DFT results

We ran rVV10 on C30H10F6N2O4S2 (space group P2_1/c, no. 14) (pressurized to 2 GPa) (remark: without LO-TO splitting) and found that its highest zone-center phonon frequency is 3185 cm-1.